Simulation summary

[r2SCAN+rVV10+SOC] Mo2Al2C in P63/mmc: calculated band gap = 0.00 eV
[GFN1-xTB (tight binding)] zirconium trisulphide in P2₁/m (remark: doubtful: it relaxed to a cell whose proportions differ from the given one's by over 8%): calculated band gap = 1.03 eV [expt.: optical gap 2.17 eV (monoclinic, single crystal, optical transmission)]
[HSE] TiNbRu3Ga in Amm2, +1.5% uniaxial strain along [001]: calculated band gap = 0.00 eV
[PBEsol+SOC] CoCuGa2 in I-4m2: calculated band gap = 0.00 eV
[SCAN+rVV10] Mg2ZnS3 in P-3m1: calculated band gap = 2.09 eV
[evGW0@PBEsol] K₂YBiS₄ in P2/m: calculated band gap = 3.19 eV
[HSE] GaAl3As2PSb in Pm, -0.5% biaxial strain in the (001) plane: calculated band gap = 0.94 eV
[WC] MgZnS₂ in P3m1, under biaxial strain of +2.4% in the (0001) plane: calculated band gap = 2.32 eV
[GFN1-xTB (tight binding)] GeSi₂ in I4₁/amd, under biaxial strain of +0.8% in the (001) plane: calculated band gap = 0.15 eV
[LDA] In₄GaP₄As in I4̄m2: calculated band gap = 0.26 eV
[HSE] V₆CN₅ in Amm2: calculated band gap = 0.00 eV
[HSE12s] W₃Mo in Pm3̄n: calculated band gap = 0.00 eV
[DD-PBE0+SOC] Cs₂NaLiSe₂ in P4̄m2: calculated band gap = 3.77 eV
[vdW-DF2] CdSnF₆ in P312: calculated band gap = 3.37 eV
[HSE12s] Ti₂Nb₂SeS in Imma: calculated band gap = 0.00 eV
[HSE06+D3(BJ)] ZrSn2S5Se in P3m1, +0.8% biaxial strain in the (0001) plane: calculated band gap = 1.40 eV